First-principles data

GeNBr, sheet
functional: r2SCAN
ionization potential: 6.75 eV

germanium monotelluride, two-dimensional crystal
functional: WC
ionization potential: 4.09 eV

ZrTiS2Se2, sheet, +2% uniaxial strain along a shortest lattice vector, other dimensions held
functional: r2SCAN
remark: doubtful
ionization potential: 5.92 eV

ScInSb2Te6, sheet
functional: PBE
remark: doubtful
ionization potential: 5.01 eV

GeTaVS6, sheet, +3% uniaxial strain in its plane, at right angles to a shortest lattice vector
functional: SCAN
ionization potential: 5.68 eV

S6SiSn2, two-dimensional crystal
functional: PBEsol
ionization potential: 6.54 eV

In6SSe5, two-dimensional crystal
functional: SCAN
remark: doubtful
ionization potential: 6.25 eV

ordered W0.5Mo0.5Se2, two-dimensional crystal
functional: r2SCAN
ionization potential: 5.45 eV

molybdenum trisulphide, two-dimensional crystal, -0.5% in-plane biaxial strain
functional: LDA
remark: doubtful: the cell may not be fully relaxed
ionization potential: 6.26 eV

ordered GaSe0.5S0.5, two-dimensional crystal
functional: PBE
remark: doubtful
ionization potential: 5.89 eV

PtS2Se2Sn, two-dimensional crystal
functional: PBE0@PBE
remark: doubtful
ionization potential: 6.35 eV

GeI2LaY, two-dimensional crystal
functional: PBE
remark: doubtful
ionization potential: 4.66 eV

tungsten disulphide, two-dimensional crystal, +0.8% in-plane biaxial strain
functional: WC
ionization potential: 5.79 eV

ordered In0.75Ga0.25Se, two-dimensional crystal
functional: HSE06@PBE
remark: doubtful
ionization potential: 6.44 eV

gallium(II) telluride, two-dimensional crystal
functional: LDA
ionization potential: 5.47 eV

gallium(II) sulfide, two-dimensional crystal, uniaxial strain of +1.6% in the sheet plane, transverse to the shortest primitive vector
functional: revPBE+D3(BJ)
ionization potential: 6.21 eV